First-principles data

[DFT (r2SCAN)] Y3ZrO [Pm-3m]: K_0 = 71 GPa
[r2SCAN+rVV10] HfK₃S₈Tb₃ [No. 166]: electron band mass = 0.63 mₑ
[r2SCAN+rVV10] La2S3 [Pnma]: elastic constant C44 = 36.9 GPa, elastic constant C55 = 38.6 GPa, elastic constant C66 = 42.6 GPa
[hybrid DFT (HSE06)] AgAlCl₆Fr₂ [No. 225]: calculated band gap = 3.74 eV
[DFT (r2SCAN)] Au₁₄PtZn [No. 38]: unscreened plasma frequency = 5.57 eV, Fermi-surface rms average of v_F = 9.16 ×10⁵ m/s, bulk resistivity × electron mean free path = 16.1 ×10⁻¹⁶ Ω m², lowest free-carrier plasma energy = 5.41 eV, highest plasma frequency ω_p in any direction = 5.85 eV, product of resistivity and electron mean free path along the most favourable axis = 14.8 ×10⁻¹⁶ Ω m²
[DFT (r2SCAN)] costibite cobalt antimony sulfide: ρλ along the worst axis = 691 ×10⁻¹⁶ Ω m²
[DFT (r2SCAN)] Ti4Pd5Al [Pmmm]: electric field gradient (EFG) V_zz at aluminum nuclei = 0.97 ×10²¹ V/m², η_Q(Al) = 0.81, absolute value of the nuclear quadrupole coupling constant of aluminum = 3.43 MHz, Al NQR frequency ν_NQR (highest line) = 0.935 MHz
[DFT (r2SCAN)] IrO₆Sr₂Zr [No. 87]: D(E_F) = 0.33 per eV per atom
[DFT (r2SCAN)] BaIn₆Mg [No. 123]: color coordinate L* = 85, a* coordinate in CIELAB color space = 1, b* = -1, CIELAB chroma = 2
[r2SCAN+rVV10] Ba₂Se₂SnTe₂ [No. 11]: E_f = -1.48 eV atom⁻¹
[r2SCAN+rVV10] C₆H₁₃CdNO₉ [No. 4]: K_0 = 29 GPa
[DFT (r2SCAN)] MnFeZn2 [I4/mmm]: D(E_F) = 0.50 per eV per atom
[r2SCAN+rVV10] C₁₆H₁₃N₃O₄S₂ [No. 2]: electron band mass = 30.00 mₑ
[DFT (r2SCAN)] Fe₆La₁₂Sn [No. 204]: calculated SOC-corrected band gap = 0.00 eV
[DFT (r2SCAN)] Au₄RuSc₅ [No. 123]: electric field gradient (EFG) V_zz at ruthenium nuclei = 5.56 ×10²¹ V/m², η_Q(Ru) = 0.00, absolute value of the nuclear quadrupole coupling constant of ruthenium = 61.9 MHz, Ru NQR frequency ν_NQR (highest line) = 18.6 MHz
[DFT (r2SCAN)] LaNaO₈Tc₂ [No. 82]: electron band mass = 2.30 mₑ